DFT results

Compound & Symmetry & Functional & Formation enthalpy [eV/atom] \\
\hline
VW & Cmmm & r2SCAN & -0.1 \\
ClCuO₃Sr₂ & P4/nmm, No. 129 & r2SCAN+U+rVV10 & -2.2 \\
SrNi2P2 & Immm & r2SCAN & -0.9 \\
CuNa₄O₃ & Cc, No. 9 & r2SCANh & -1.3 \\
ScTi3N4 & I4/mmm & r2SCAN & -2.0 \\
Ca3AgSn3 & C2/m & r2SCAN & -0.7 \\
CrLaOTe₂ & Pnma, No. 62 & r2SCAN & -1.9 \\
BiTb & Fm3̄m, No. 225 & r2SCAN+rVV10 & -1.2 \\
Cu₂S₂Se₂SiZn & C2, No. 5 & HSE06+D3 & -0.6 \\
zircon LuO₄V & - & r2SCANh & -3.3 \\
NbO₆SbTi & P1̄, No. 2 & r2SCAN & -2.6 \\
Ca₂P₂PtRh & Pmc2₁, No. 26 & r2SCAN & -1.2 \\
S₆SiSn₄ & Cc, No. 9 & r2SCAN+rVV10 & -0.5 \\
As₂Mo₃O₁₂ & P2₁/c, No. 14 & HSE06 & -1.6 \\
Hf₂P₃Pd₃ & Pnma, No. 62 & r2SCAN & -0.9 \\
CaLaP₂Pt₂ & P3̄m1, No. 164 & r2SCAN & -1.4 \\